Computed values

compound  space group  system  method  result
2H delafossite copper aluminum dioxide  -  Mn substituting for Al (MnAl), substituted fraction x = 1/8  r²SCAN  total magnetic moment per cell 4 μ_B; maximum site-projected spin moment 3.577 μ_B
Sr2Ca2SbBiO  I4mm  (100) surface, 4.8 Å film  r²SCAN  calculated E$_{g}$ (direct) 0.762 eV
Hf2ZnC  R-3m  (11-20) surface, 4.9 Å film  r²SCAN+D3(BJ)  surface energy 2.72 J/m2
PtTe5  P2/m  (100) surface, 20.4 Å film  HSE  calculated electronic band gap 0.00 eV
Pd2AgSb  -  (110) film, about 9 Å thick (on the ordered crystal's own axes), with Li for the outermost Ag  HSE  calculated electronic band gap 0.00 eV
TaCo$_{2}$In  Fm-3m, #225  -  PBEsol+SOC  density of states N(E) averaged over approximately E$_{F}$ ± 0.4 eV 0.547 states/eV per atom; maximum site-projected spin moment 1.025 μ_B; highest atom-resolved orbital moment m$_{L}$ in absolute value 0.066 μ_B
CrMnRuSb  F-43m, #216  -  optB88-vdW  density of states N(E) averaged over approximately E$_{F}$ ± 0.4 eV 1.522 states/eV per atom; spin polarization near the Fermi level -2.45 %; maximum site-projected spin moment 3.147 μ_B
RuIrCo$_{4}$  Amm2, #38  -  SevenNet-0 (machine-learned potential)  minimum optical phonon frequency ω$_{min}$ at the Γ point (imaginary modes negative) 57.00 1/cm